First-principles data

Q: What does PBE give for tetragonal ordered Zr$_{0.5}$Ti$_{0.5}$O$_{2}$ in #119 (biaxial ε$_{∥}$ = -1%, (001) plane)?
A: The ε$_{zz}$ (z normal to the (001) plane) is 1.372 %.

Task: estimate the PBEsol result for tetragonal intermetallic RuAl$_{2}$ in #139 (biaxial ε$_{∥}$ = +0.5%, (001) plane).
Answer: ε$_{zz}$ (z normal to the (001) plane) -0.395 %

Q: What does r²SCAN+rVV10 give for MgCdPb2O4 in I4mm (-0.8% biaxial strain in the (001) plane)?
A: The ε$_{zz}$ (z normal to the (001) plane) is 0.943 %.

Task: estimate the PBEsol result for tetragonal CFTSe (Cu$_{2}$FeSnSe$_{4}$) in #121 (biaxial ε$_{∥}$ = +0.5%, (001) plane).
Answer: ε$_{zz}$ (z normal to the (001) plane) -0.681 %

Task: estimate the PBE result for L10 PtZn in P4/mmm (-2% biaxial strain in the (001) plane).
Answer: ε$_{zz}$ (z normal to the (001) plane) 2.771 %

Q: What does PBE+D3(BJ) give for tetragonal AgO$_{4}$I in #121 (biaxial ε$_{∥}$ = +1%, (001) plane)?
A: The ε$_{zz}$ (z normal to the (001) plane) is -1.204 %.

Task: estimate the PBEsol result for rutile NiF2 in P42/mnm (-0.8% biaxial strain in the (001) plane).
Answer: ε$_{zz}$ (z normal to the (001) plane) 0.768 %

Task: estimate the PBE result for tetragonal Cd$_{2}$ZnSe$_{3}$ (cadmium zinc selenide) in #119 (biaxial ε$_{∥}$ = -3%, (001) plane).
Answer: ε$_{zz}$ (z normal to the (001) plane) 3.735 %

Task: estimate the PBE result for tetragonal K$_{2}$TaNbO$_{6}$ (potassium tantalum niobium oxide) in #99 (biaxial ε$_{∥}$ = -1%, (001) plane).
Answer: ε$_{zz}$ (z normal to the (001) plane) 1.551 %

Q: What does PBE give for tetragonal InGa$_{2}$Al$_{5}$N$_{8}$ (indium gallium aluminum nitride) in #111 (biaxial ε$_{∥}$ = -0.5%, (001) plane)?
A: The ε$_{zz}$ (z normal to the (001) plane) is 0.548 %.

Task: estimate the PBEsol result for K2NiO2 in I4/mmm (-3.6% biaxial strain in the (001) plane).
Answer: ε$_{zz}$ (z normal to the (001) plane) 1.948 %

Q: What does PBE give for tetragonal aluminum tantalate (AlTaO$_{4}$) in #109 (biaxial ε$_{∥}$ = +3%, (001) plane)?
A: The ε$_{zz}$ (z normal to the (001) plane) is -1.643 %.